* (010)-oriented Ti$_2$ZnGe$_3$ surface in Amm2, #38, 7.3 Å slab: HSE06 (remark: doubtful: the cells may differ in a second way, such as a distortion that only some of them made, so their differences needn't come from the stated change) work function 3.9 eV
* (110)-oriented WRu$_2$Ga surface in P4/mmm, #123, 4.2 Å slab: HSE06 work function 4.9 eV
* MoNi4 in I4/m, (100) surface, 11.3 Å film: PBEsol work function 4.9 eV
* RbCuF$_3$ (rubidium copper trifluoride), (100)-cut slab, roughly 12 Å in thickness, outermost F sites occupied by H: PBEsol work function 4.7 eV
* (110)-oriented GaSn$_2$Sb surface in I-42d, #122, 6.7 Å slab: HSEsol (remark: doubtful) work function 4.6 eV
* (10-11)-oriented Sr$_2$Ca$_2$Zn$_3$ surface in R-3m, #166, 8.9 Å slab: r2SCAN work function 2.8 eV
* (010)-oriented In$_5$Se surface in Cm, #8, 7.7 Å slab: PBEsol (remark: doubtful: the cells may differ in a second way, such as a distortion that only some of them made, so their differences needn't come from the stated change) work function 4.1 eV
* (10-11)-oriented Hf$_6$Zn$_7$ surface in R-3m, #166, 13.3 Å slab: r2SCAN+rVV10 work function 3.8 eV
* (001)-oriented Fe$_2$AgS$_3$ surface in P2$_1$/c, #14, 10.6 Å slab: PBEsol (remark: doubtful) work function 5.2 eV
* Hf3IrAu2Al3 in P-62m, (10-10) surface, 17.3 Å film: HISS work function 3.7 eV
* In2SeS in P2/m, (100) surface, 18.5 Å film: HSE06 (remark: doubtful) work function 5.4 eV
* TiAuZn2, (110) film, about 9 Å thick: HSE06 work function 4.6 eV